We ran GGA-PBEsol on the band of the O-H stretch of hydrogen-bonded OH bonded to Hf and Si (the higher in wavenumber of 2 such; one mode per cell) at the reacting site after the step O-H* + HfCl4 → O-HfCl3* + HCl on α-quartz SiO2(10-10) with 7.6 vicinal silanols per nm² (1.3 nm² supercell) (remark: not checked against measurements; the product may have lower forms; rough, from few k-points) and found that its infrared band strength per cell, summed over the two in-plane axes is 43 km/mol.